formula, space group, system, theory, calculated band gap [eV]
scheelite-type BaWO4, "I4_1/a, #88", C2/c starting geometry, HSE06 hybrid DFT, 6.26